DFT results

1. LiSe2Y (space group P-3m1, trigonal): r2SCAN cell volume per atom 23.3 Å^3/atom
2. β-cristobalite-type GeO2 (space group I-42d): PBEsol highest Γ-point phonon frequency of the simulation cell 894.8 cm-1
3. OS2SbY (space group P4/nmm, tetragonal): MACE-MPA-0+D3(BJ) (machine-learned potential) (remark: without LO-TO splitting) highest Γ-point phonon frequency 514 cm-1
4. L12 Rh3V, -0.75% uniaxial strain along [111]: HSE12 (remark: without LO-TO splitting) highest Γ-point phonon frequency 259 cm-1
5. Ba3In4O9 (space group R3): optB86b-vdW calculated Eg (direct) 1.758 eV
6. BaPtGaSn2 (space group Imm2): PBEsol Debye temperature ΘD from the average sound velocity 202.5 K
7. ErFO (space group P4/nmm, tetragonal): HSE12s calculated energy gap 4.69 eV
8. rock-salt OSr, +2.25% uniaxial strain along [001], other dimensions held: r2SCAN energy relative to the unstrained structure 4.324 meV/atom, stress along the uniaxial loading direction (positive for tension) 3.612 GPa